r2SCAN+rVV10 run on Na4BaBi2 (space group R-3m) finished: formation energy per atom = -0.7 eV/atom
r²SCAN run on SrGa2O4 (space group P21/c) (remark: with most of the surface rearranged) finished: crystal elongation from the Wulff construction = 1.06, particle flatness (Wulff model) = 1.15, percentage area of the main crystallographic form in the equilibrium habit = 20 %, weighted surface energy of the Wulff shape = 1.23 J m-2, E_f of a 5 nm nanoparticle = -2.321 eV/atom, Wadell sphericity of the Wulff polyhedron = 0.952
DD-r2SCANH with spin-orbit coupling run on NaInW2O8 (space group P2/c) finished: calculated band gap = 5.8 eV
r²SCAN run on SrZnB2O5 (space group C2), (001) surface plane finished: ionization energy = 4.6 eV
r²SCAN run on FeRhSb6 (space group C2/m) finished: calculated band gap = 0.0 eV
r²SCAN run on K2NiF4-type Ba2PbO4, (110) surface plane finished: specific surface energy = 0.8 J m-2
r²SCAN run on orthorhombic Ag3Sn, copper interstitial finished: binding energy for single-Cu insertion = -1.52 eV, volume occupied by a single inserted Cu atom = 22.7 Å³, difference in total cell magnetic moment (with minus without one interstitial Cu atom) = 0.00 μB
r2SCAN+rVV10 run on Ba2GaSe4 (space group P21/c) finished: total magnetic moment per atom = 0.0 μB per atom
r²SCAN run on Pd3Ag4 (space group Immm), (110) surface finished: specific surface energy = 1.1 J m-2
HSE06+D3 run on Cu2HgGeTe2Se2 (space group C2) finished: formation energy per atom = -0.2 eV/atom
r2SCAN+rVV10 run on ZrGe2 (space group Cmcm) finished: incompressibility = 120 GPa
TASK run on AgZnInTe3 (space group Cm) finished: TASK-calculated energy separation between the lowest direct gap and the fundamental gap = 0.00 eV
r2SCAN+rVV10 run on Li4Ba3Sn8 (space group C2/m) finished: crystal density = 5.50 g cm⁻³, signed distance to the hull of all other phases (positive above) = -10 meV/atom, crystal binding energy relative to isolated atoms = 3.34 eV/atom, Fermi-level density of states = 0.14 per eV per atom
r²SCAN run on ScRuZn2 (space group I4/mmm) finished: average volume per atom = 15 Å³/atom
r²SCAN run on PbCeN (space group P4/nmm) finished: crystal density = 8.84 g cm⁻³, signed distance to the hull of all other phases (positive above) = -35 meV/atom, crystal binding energy relative to isolated atoms = 5.03 eV/atom, Fermi-level density of states = 0.32 per eV per atom
r2SCAN+rVV10 run on BaCuTe2 (space group P4/nmm) finished: crystal density = 6.21 g cm⁻³, signed distance to the hull of all other phases (positive above) = 12 meV/atom, crystal binding energy relative to isolated atoms = 3.90 eV/atom, Fermi-level density of states = 0.19 per eV per atom
r²SCAN run on Ta3Ru4Cu (space group Pmmm) finished: formation energy per atom = -0.4 eV/atom
r²SCAN run on AgInW2O8 (space group P2/c) finished: crystal density = 7.89 g cm⁻³, signed distance to the hull of all other phases (positive above) = -23 meV/atom, crystal binding energy relative to isolated atoms = 5.62 eV/atom
HSE06 run on AgCuZnGeTe4 (space group I-4) finished: calculated band gap = 0.4 eV
r²SCAN run on Nb2Al3 (space group Fdd2), (100) surface plane finished: workfunction = 4.2 eV
r²SCAN run on Bi7Ta3O18 (space group P1) finished: formation energy per atom = -2.0 eV/atom
r²SCAN run on Y3Zn4Al7 (space group C2/m) finished: average volume per atom = 18 Å³/atom
r²SCAN run on K2MgTe2 (space group Ibam) finished: average volume per atom = 38 Å³/atom
HSE06+D3 run on GeSb2Te4 (space group R-3m) finished: total magnetic moment per atom = 0.0 μB per atom
r²SCAN run on YCu6In6 (space group Immm), (011) surface plane finished: workfunction = 4.3 eV
a learned potential, on slabs that it relaxed and DFT didn't run on ordered Mg0.25Zn0.75Se (space group I-42m), face: (1 0 0) finished: area-weighted surface energy of the Wulff shape (MLIP-relaxed slabs, no DFT relaxation) = 0.56 J m-2, area fraction of the dominant facet family in the Wulff shape (MLIP-relaxed slabs, no DFT relaxation) = 66 %, flatness of the Wulff polyhedron based on surface slabs relaxed only with a machine-learned force field = 1.02, Wulff shape elongation (MLIP-relaxed slabs, no DFT relaxation) = 1, sphericity Ψ of the Wulff construction from slabs optimized with a machine-learned interatomic potential and not with DFT = 0.909, {100} contribution to the surface area of the equilibrium crystal shape (ECS), from slabs optimized with an ML potential rather than DFT = 0.00 %
r2SCAN+U run on tavorite LiMn(PO4)F finished: crystal density = 3.39 g cm⁻³, signed distance to the hull of all other phases (positive above) = 6 meV/atom
the study of adsorption in BEEF-vdW (on RPBE's structures) run on TaBeB (space group P63/mmc), (10-12) surface plane, slab: large finished: σ_BEEF-vdW(ΔE_ads(O)) = 0.30 eV
r²SCAN run on AgCd2GaS4 (space group Pmn21) finished: crystal density = 4.70 g cm⁻³, signed distance to the hull of all other phases (positive above) = -1 meV/atom, crystal binding energy relative to isolated atoms = 3.17 eV/atom [measured: density = 4.726 g/cm³ (orthorhombic, X-ray density)]
r²SCAN run on ThMn2Si2 (space group I4/mmm) finished: shear modulus G = 78 GPa, E-modulus = 189 GPa
r²SCAN run on MnFe5Al6 (space group Cmmm) finished: formation energy per atom = -0.3 eV/atom
r²SCAN run on TaAl (space group Cmmm), (100) surface plane finished: workfunction = 4.2 eV